DFT results

HSE06 hybrid DFT run on MnTi4P6O24 (space group R-3, No. 148) finished: calculated band gap E_g = 4.07 eV
Boltzmann equation in PET-MAD, on a structure that the potential relaxed and DFT didn't run on ScCu2YO4 (space group R-3m, No. 166), temperature: 300 finished: mean lattice thermal conductivity κ_L at 300 K (BTE, machine learning potential) = 12.64 W/mK, maximum directional lattice thermal conductivity κ_lat at T = 300 K (BTE with MLIP force constants) = 14.05 W/mK, lattice thermal conductivity along the least conductive direction at 300 K (BTE, machine-learned potential) = 11.93 W/mK, lattice thermal conductivity anisotropy ratio κ_max/κ_min at 300 K (BTE, machine-learned potential) = 1.18, orientation-averaged phonon thermal conductivity at 300 K excluding phonon-isotope scattering (BTE with MLIP force constants) = 12.75 W/mK, mean frequency-normalised phonon linewidth at 300 K from MLIP-based Boltzmann transport = 2.71 %
Boltzmann equation in the hybrid HSE06 run on Mo2NbY5O16 (space group P2/c, No. 13), temperature: 300 finished: HSE06-BTE ⟨κ_l⟩ at 300 K = 1.95 W/mK, phonon thermal conductivity κ_ph in the direction where it is lowest, from the Boltzmann equation with HSE06 at 300 K = 1.62 W/mK, ratio of maximum to minimum directional lattice thermal conductivity at 300 K from the Boltzmann transport equation with HSE06 = 1.51, average phonon broadening relative to mode frequency at 300 K from the BTE with the HSE06 hybrid functional = 3.27 %, coherence fraction κ_C/κ_L at 300 K (HSE06, BTE) = 37.93 %
r2SCAN meta-GGA run on TiV2Mo6 (space group P-31m), (21-30) surface finished: surface energy = 3.11 J/m^2
r2SCAN meta-GGA run on Tl6ZnCs6Ge6 (space group R-3m, No. 166) finished: formation energy from the elements = -0.17 eV per atom
r2SCAN+rVV10 run on Al2KGeAs (space group P3m1, No. 156) finished: V/N = 24.0 Å3/atom
r2SCAN meta-GGA run on ScAl2V8B11O33 (space group R32, No. 155) finished: bulk elastic modulus = 206 GPa
r2SCAN+rVV10 run on ordered GeTe0.75Se0.25 (space group P2/c, No. 13) finished: net spin moment = 0.00 Bohr magnetons per atom